Calculated properties

Calculations on a defect pair of a vanadium interstitial and Au at a substitutional site in diamond cubic Si (space group Fd-3m, #227) (charge -1, spin 3/2, about C3v symmetry, nucleus: Si with 4 Si at 2.35 to 2.36 Å, 6.09 Å from the atom with the most spin, mean of 6 alike) with DD-PBE0 on HSE06 geometries (remark: sensitive to the k-mesh; the isotropic part lacks core polarization) yield a ²⁹Si isotropic hyperfine coupling constant of 2.72 MHz and a ²⁹Si anisotropic HFCC A$_{aniso}$ (A∥ = A$_{iso}$ + 2A_aniso) of 0.35 MHz.
Calculations on one impact of a neutral 25 eV Ar atom on fluorinated monoclinic HfO2(-111), with 18.3 F per nm², after adding 3.1 HF per nm² (normal incidence, aimed 0.1 Å from the highest Hf atom, on a line passing 0.82 Å from an F 1.7 Å above the top and 0.10 Å from an Hf at the top, slab at 0 K) with PBEsol molecular dynamics (remark: not checked against measurements; one trajectory, not a mean) yield a broken-bond count in the slab among the atoms that remain, after relaxation of 1 and a number of new slab bonds among the atoms that stay, after relaxing of 0.00.
Calculations on an O atom (bonded to 1 Ga and 2 Zn; 3.85 Å from the defect) at an O vacancy (charge +2; the missing O was bonded to 1 Ga and 3 Zn; nearest metals Zn at 2.3 Å, Zn at 2.8 Å, Zn at 3.3 Å, Zn at 3.3 Å and Zn at 3.6 Å) in Ga-Zn-O in the amorphous phase (Ga:Zn at. ratio 1:2) with LAK on r²SCAN geometries (remark: such values missed their lab check; a learned potential made the glass; includes a lasting rearrangement of the glass) yield a C_Q (e²qQ/h) of ¹⁷O of 4.89 MHz.
Calculations on O-site Cl in amorphous Ga-Zn mixed oxide ([Ga]:[Zn] = 2:1) (on a host O site, original nearest neighbours Ga (1.83 Å), Ga (1.84 Å) and Zn (2.02 Å)) with r²SCAN (remark: a learned potential made the glass; not checked against measurements; one site in one model; includes a lasting rearrangement of the glass) yield a Fermi level, counted upwards from the conduction band minimum, at which the ion takes two electrons and parts into a neutral O vacancy and a distant ion (charge +1) of 0.40 eV.
Calculations on a bilayer of GaSe-type In2SeTe (Se-In-In-Te from the bottom) in AbbA CbbC stacking (sites lettered from the bottom, anions in capitals) with r²SCAN+rVV10 (remark: not checked against measurements) yield a VBM relative to the vacuum level above (at 0.15 of the way from Γ to K) of -5.335 eV, a fraction of the VBM state localized on layer 1 from the bottom of 60 %, a fraction of the VBM state localized on layer 2 from the bottom of 40 %, an E$_C$(Γ) − E$_{vac}$,top of -4.139 eV, a fraction of the CBM state localized on layer 1 from the bottom of 33 % and a fraction of the CBM state localized on layer 2 from the bottom of 67 %.
With GGA-PBEsol, we obtain for the band of the symmetric Ru-C stretch of CH bonded to two C and Ru (one mode per cell) at the reacting site after the step RuCp2 → Ru(C5H5)* + C5H5* on bare Ir(111) (1.0 nm² cell) (remark: the product may have lower forms) a d$_{avg}$ of the bonds involved in the stretching mode of 2.218 Å.
Calculations on a C atom (bonded to H and 2 C; one of 3 alike) of intact adsorbed ZrCp(NMe2)3 on surface-hydroxylated m-ZrO$_2$(-111) (4.5 OH_br/nm²) (at a coverage of 0.75/nm²) with HSE06 ΔSCF on r²SCAN+rVV10 geometries (remark: its lab check passed, but had no case like this; partly dissociated, with a bond stretched by over 18%; a bond of the surface opens) yield a C 1s core-level binding energy (CLBE, from the surface's pre-adsorption vacuum level, aligned to one measured peak) of 288.27 eV.
With DFT-LDA, we obtain for PtSSe over PtSe$_2$ (Se, Pt and S planes from the bottom up) under AbC AcB-to-AbC BaC sliding (anion positions in capital letters, lowest plane first, strained to remove the lattice mismatch) (remark: not checked against measurements) an a-axis lattice constant of 3.636 Å, an electrostatic potential step change (top − bottom, in vacuum) of -223.7 mV, a switchable 2D sheet polarization (half the size of the change in dipole per area normal to the plane) of 0.990 pC/m, an energy barrier to interlayer sliding away from AbC BaC stacking of 35.59 meV per unit cell, an E$_b$ per area for sliding from AbC BaC stacking order of 3.108 meV/Å^2 and an energy barrier to interlayer sliding away from AbC AcB stacking of 32.46 meV per unit cell.